Simulation summary

compound  symmetry  method  result
Tl2Zn3TcF12  R-3m  r2SCAN  nearest neighbours (Tc–F) 1.94 Å; nearest neighbours (Zn–F) 1.97 Å; nearest neighbours (Tl–F) 2.81 Å
Rh5Pt4Zn  Pmmm  r2SCAN  mean Bader charge (Rh) 0.08 e; mean Bader charge (Pt) -0.22 e; mean Bader charge (Zn) 0.51 e